First-principles data

| compound | symmetry | case | method | remark | result |
|---|---|---|---|---|---|
| pristine Co(0001) | - | HfCl4 adsorbed on a full inhibitor layer of 3-hexyne (bound by hexyne → C6H9* + ½ H2; 3.4 per nm²), 1.47 nm² supercell, gas pressure 10 Pa | transition-state theory on optB88-vdW//r²SCAN+rVV10 | not checked against measurements; with estimated vibrations | log10 of the equilibrium fractional coverage by the intact molecule, ignoring reactions (250 °C) -8.3 |
| reduced-density amorphous InGaZnO4 (ρ = 5.53 g cm⁻³) | - | O atom (bonded to 2 In and 1 Ga; 3.74 Å from the defect) at an O vacancy holding one H (charge +1; as H on metal; the missing O was bonded to 2 In and 1 Ga; nearest metals Ga at 2.0 Å, In at 2.1 Å, In at 2.7 Å, Ga at 3.0 Å and Zn at 3.3 Å) | LAK on r²SCAN geometries | such values missed their lab check; a learned potential made the glass | quadrupole coupling C_Q of ¹⁷O 3.60 MHz |
| tetragonal (P4mm) PbZr0.5Ti0.5O3(001) sandwiched between RuO2-terminated SrRuO3(001) electrodes under short-circuit conditions | - | 17 cation planes thick, ending in PbO, ordered alloy, cubic perovskite SrRuO3 strained to fit the film, abrupt single-domain model, at the interface that the polarization points away from | r²SCAN+rVV10 | not checked against measurements | distance from the film's outermost cations to the electrode's first plane 2.32 Å; buckling of the electrode's first plane 0.12 Å; Bader charge of the nearer half of the electrode 0.07 e/nm²; mean Bader charge of the film's outermost O -1.04 e; greatest height of the film's O beyond its outermost cations 0.39 Å |
| gaseous ZnF(acac) | - | name: (acetylacetonato)fluorozinc | binary-encounter-Bethe (BEB) theory on Hartree-Fock orbitals with an ωB97M-V threshold | not checked against measurements | total electron-impact ionization cross section at 10 eV 0.104 Å²; total electron-impact ionization cross section at 12 eV 0.399 Å²; total electron-impact ionization cross section at 15 eV 1.08 Å²; total electron-impact ionization cross section at 20 eV 3.78 Å²; total electron-impact ionization cross section at 30 eV 8.74 Å²; total electron-impact ionization cross section at 50 eV 13.8 Å² |
| amorphous-phase Ga2O3 | - | O atom (bonded to 3 Ga; 3.13 Å from the defect) at an O vacancy (charge 0; the missing O was bonded to 3 Ga; nearest metals Ga at 1.5 Å, Ga at 1.6 Å, Ga at 2.5 Å, Ga at 3.3 Å and Ga at 3.3 Å) | r²SCAN | such values missed their lab check; a learned potential made the glass | quadrupole coupling C_Q of ¹⁷O 4.97 MHz; field-gradient asymmetry η 0.42 |
| free-standing TiO2(110) thin film (rutile, P42/mnm, 3 cation layers) | - | clean slab | HSE06 on r²SCAN+rVV10 geometries | this method missed its lab check; the k-mesh can miss a band edge | ionisation energy (from the bulk band edge, mean of both faces) 8.41 eV |
| Si | Fd-3m, No. 227 | ordered alloy with antimony at a site fraction x = 1/16 on the silicon sublattice, charge-neutral Si15Sb cell with F-43m symmetry, sheared on the (111) plane in the [11-2] direction, remaining stresses relaxed to zero | RPBE | - | true shear stress (at 1.4% shear strain) 0.48 GPa; true shear stress (at 3.5% shear strain) 1.12 GPa; true shear stress (at 7% shear strain) 1.94 GPa; true shear stress (at 10.5% shear strain) 2.72 GPa; true shear stress (at 14% shear strain) 3.70 GPa; true shear stress (at 17.5% shear strain) 4.69 GPa |
| zinc-blende SiC | - | point defect Ge_C, defect charge +2, spin moment 2 μB, phonon-electron scattering not included | PBEsol (partly with r²SCAN force constants) + T-matrix and Boltzmann transport | the same calculation in r2SCAN missed its lab check on dopants that give free carriers; the defect's scattering is probably a little low; leaves out scattering by the defect's spin or reorientation; may not be converged in the phonon mesh; rough, as its electronic state depends on the k-points | lattice thermal conductivity at 300 K (1e17 defects/cm³) 478 W/(m K); lattice thermal conductivity at 300 K (1e18 defects/cm³) 447 W/(m K); lattice thermal conductivity at 300 K (1e19 defects/cm³) 339 W/(m K); lattice thermal conductivity at 300 K (1e20 defects/cm³) 173 W/(m K) |
| free-standing (111) slab of polar orthorhombic (Pca21) HfO2 with 4 cation layers | - | polarized along c, with OH⁻ and H⁺ bound to the positive and negative surfaces respectively, each at a coverage of 1 per 45 Å² | r²SCAN+rVV10 | not checked against measurements; sensitive to the arrangement of H; the k-mesh can miss a band edge | ionisation energy (polarization's positive face) 6.52 eV; ionisation energy (polarization's negative face) 6.09 eV; electron affinity (polarization's positive face) 2.07 eV; electron affinity (polarization's negative face) 1.64 eV; calculated band gap (counting any surface states) 4.45 eV |
| SiH(CH3)3* fragmentation step giving SiH(CH3)2* + CH3* on an Mo(110) slab | - | - | harmonic transition-state theory on RPBE//rev-vdW-DF2 | it probably has a faster way to split; the reactant is unbound in this method, so this means little | log10 of the forward rate constant in s⁻¹ (200 °C) -0.9; log10 of the forward rate constant in s⁻¹ (300 °C) 1.2; log10 of the forward rate constant in s⁻¹ (400 °C) 2.6 |
| gaseous TaOF2⁺ | - | singlet, cation of: difluorooxotantalum | ωB97X-D3(BJ) | - | Hirshfeld charge on the Ta atom 1.48 e; Hirshfeld charge on the O atom -0.24 e; Hirshfeld charge on each F atom -0.12 e |
| reaction MoO2I2(g) + SiH4(g) → MoO2(SiH3)I(g) + HI(g) | - | - | CCSD(T)//ωB97X-D3(BJ) | not checked against measurements; its basis overbinds saddles with such heavy atoms, so the barrier is probably too low | activation enthalpy at 298 K (from separated reactants, singlet path) 155.1 kJ/mol |